diamond cubic Si in Fd-3m, #227, Pt substitutional adjacent to the F interstitial (Pt_Si–F_i), charge 0, spin 1/2, about Cs symmetry, nucleus: Si with 3 Si at 2.34 to 2.36 Å and 1 Pt at 2.35 Å, 2.35 Å from the atom with the most spin, mean of 2 alike; r²SCAN on HSE06 geometries (remark: sensitive to the k-mesh; rough, as it's sensitive to the k-mesh; the isotropic part lacks core polarization); Si-29 contact hyperfine constant: -87.0 MHz; ²⁹Si anisotropic hyperfine parameter b (with A∥ = a + 2b): -16.7 MHz
4H-SiC in P6_3mc, #186, substitutional F impurity at the C site adjacent to a vacant C site (F_C–Va_C), 4H polytype, charge 0, spin 1/2, on the quasi-cubic site of C and the quasi-cubic site of C, about C1 symmetry, nucleus: Si with 3 C at 1.88 to 1.96 Å and 1 Si at 2.43 Å, 2.96 Å from the atom with the most spin; hybrid DFT (HSE06) (remark: the isotropic part lacks core polarization); Si-29 contact hyperfine constant: -55.7 MHz; ²⁹Si anisotropic hyperfine parameter b (with A∥ = a + 2b): -3.12 MHz